DFT results

Task: estimate the ωB97M-V/C-PCM//B3LYP-D4 result for the breaking of the silicon–silicon bond in SiH3-SiH3 (a molecular model of silicon) by the NH2O⁻ ion in water (1 M etchant, 3 more waters treated explicitly, associative channel) (remark: this method missed its lab check; no saddle was found, so a constrained structure stands in for it).
Answer: Gibbs free energy change at 25 °C from the separated reactants to transition state 1 (Si-O bond-forming step) 21.2 kJ/mol

Q: What does rev-vdW-DF2 give for the band of the antisymmetric Ti-Cl stretch of Cl bonded to Rh and Ti (one mode per cell) at the reacting site after the step TiCl4 → TiCl3* + Cl* on adsorbate-free Rh(111) (computational cell 1.0 nm² in area) (remark: the product may have lower forms)?
A: The average length of the stretching bonds is 2.315 Å.